Computed values

r2SCAN on HSE06 geometries predicts that a substitutional Os impurity at the Al site in corundum (Al2O3) (charge +3, spin 1, about C1 symmetry, nucleus: Os with 6 O at 1.83 to 1.96 Å, part of the defect and with the most spin) (remark: transition-metal guests' couplings missed their lab check; the orbital term is left out, and may be large; the isotropic part lacks core polarization; in a test radical the isotropic part was over 25% off the all-electron value) has a ¹⁸⁹Os anisotropic hyperfine parameter b (A∥ = a + 2b) of 31.6 MHz.